Computed values

formula & space group & case & theory & result \\
\hline
alpha-Al2O3 & - & lanthanum atom occupying an aluminum lattice site (La_Al), q = +2, S = 1, approximate C1 symmetry & DD-PBE0 on HSE06 geometries & net unpaired spin on all aluminum atoms combined -0.04 electrons; net unpaired spin on all lanthanum atoms combined 0.04 electrons; net unpaired spin on all oxygen atoms combined 1.99 electrons \\
wurtzite AlN & P6_3mc & oxygen atom occupying a nitrogen lattice site complexed with a nitrogen vacancy defect (O_N–v_N), q = -1, S = 1/2, approximate Cs symmetry & DD-PBE0 on HSE06 geometries & net unpaired spin on all aluminum atoms combined 0.72 electrons; net unpaired spin on all nitrogen atoms combined 0.27 electrons; net unpaired spin on all oxygen atoms combined 0.01 electrons \\
diamond cubic Si & Fd-3m & aluminum at a substitutional site complexed with a chromium interstitial defect (Al_Si–Cr_i), charge state +1, S = 2, approximately Cs symmetry & PBEsol on HSE06 geometries & net unpaired spin on all aluminum atoms combined 0.04 electrons; net unpaired spin on all chromium atoms combined 3.02 electrons; net unpaired spin on all silicon atoms combined 0.95 electrons \\